DFT results

* Al₇BN₈ (Cm, monoclinic), interstitial zinc atom (Znᵢ), an ordered alloy: r2SCAN meta-GGA (remark: this charge state isn't settled) shortest Zn–B bond length, q = -1 1.91 Å, shortest Zn–B bond length, q = -2 1.89 Å